Crystal  Symmetry  Case  Functional  Remark  Migration barrier for diffusion along [001] (without zero-point energy) [eV]  Migration barrier for diffusion along [001] (with zero-point energy from r2SCAN) [eV]
Ta<sub>4</sub>N<sub>5</sub>  I4/m, tetragonal  B<sub>i</sub> migration  r2SCAN+rVV10 on rescaled r2SCAN geometries  not checked against measurements; one hop wasn't confirmed by a DFT saddle, so a barrier may be higher; a lower path may have been missed  2.31  2.30
MoP  P-6m2, hexagonal  Cl<sub>i</sub> migration, on the way Cl takes a site of P and pushes that atom out  r2SCAN+rVV10 on rescaled r2SCAN geometries  not checked against measurements; the small cell strains the saddle, raising its energy; reaching this path from the most stable site may cost more  2.73  2.70